* gas-phase reaction B(NH2)(NMe2)2 → B(NMe2)2 + NH2: a collision-limit estimate on r2SCAN-D4//PBE0-D3(BJ) (remark: not checked against measurements) upper-bound log10 k(p→∞) at 200 °C, with k in s⁻¹ -34.3, upper-bound log10 k(p→∞) at 300 °C, with k in s⁻¹ -25.0, upper-bound log10 k(p→∞) at 400 °C, with k in s⁻¹ -18.5
* gas-phase reaction Ir(allyl)(CO)3 → Ir(allyl)(CO)2 + CO: a collision-limit estimate on r2SCAN-D4//PBE0-D3(BJ) (remark: not checked against measurements) upper-bound log10 k(p→∞) at 200 °C, with k in s⁻¹ 7.7, upper-bound log10 k(p→∞) at 300 °C, with k in s⁻¹ 9.4, upper-bound log10 k(p→∞) at 400 °C, with k in s⁻¹ 10.7
* gas-phase reaction InCl2(NEtMe) → InCl2 + NEtMe: a collision-limit estimate on PBE0-D3(BJ) (remark: not checked against measurements) upper-bound log10 k(p→∞) at 200 °C, with k in s⁻¹ -4.1, upper-bound log10 k(p→∞) at 300 °C, with k in s⁻¹ 0.0, upper-bound log10 k(p→∞) at 400 °C, with k in s⁻¹ 3.0
* gas-phase reaction Ti(C5Me5)Br3 → Ti(C5Me5)Br2 + Br: a collision-limit estimate on ωB97M-V//PBE0-D3(BJ) (remark: not checked against measurements; the functionals disagree widely) upper-bound log10 k(p→∞) at 200 °C, with k in s⁻¹ -12.8, upper-bound log10 k(p→∞) at 300 °C, with k in s⁻¹ -7.6, upper-bound log10 k(p→∞) at 400 °C, with k in s⁻¹ -4.0
* gas-phase reaction CdF2 → CdF + F: a collision-limit estimate on CCSD(T)//PBE0-D3(BJ) (remark: not checked against measurements) upper-bound log10 k(p→∞) at 200 °C, with k in s⁻¹ -29.9, upper-bound log10 k(p→∞) at 300 °C, with k in s⁻¹ -21.7, upper-bound log10 k(p→∞) at 400 °C, with k in s⁻¹ -16.0
* the gas-phase reaction Zr(CH2tBu)(NMe2)3 → Zr(NMe2)3 + CH2tBu: a collision-limit estimate on ωB97M-V//PBE0-D3(BJ) (remark: not checked against measurements) upper-bound log10 k(p→∞) at 200 °C, with k in s⁻¹ -12.9, upper-bound log10 k(p→∞) at 300 °C, with k in s⁻¹ -7.1, upper-bound log10 k(p→∞) at 400 °C, with k in s⁻¹ -3.0
* gas-phase reaction SiH3(NHMe) → SiH3 + NHMe: a collision-limit estimate on ωB97M(2)//PBE0-D3(BJ) (remark: not checked against measurements) upper-bound log10 k(p→∞) at 200 °C, with k in s⁻¹ -26.5, upper-bound log10 k(p→∞) at 300 °C, with k in s⁻¹ -18.7, upper-bound log10 k(p→∞) at 400 °C, with k in s⁻¹ -13.2
* the gas-phase reaction GeMe3Cl → GeMe3 + Cl: a collision-limit estimate on ωB97M-V//PBE0-D3(BJ) (remark: not checked against measurements) upper-bound log10 k(p→∞) at 200 °C, with k in s⁻¹ -31.3, upper-bound log10 k(p→∞) at 300 °C, with k in s⁻¹ -22.9, upper-bound log10 k(p→∞) at 400 °C, with k in s⁻¹ -17.0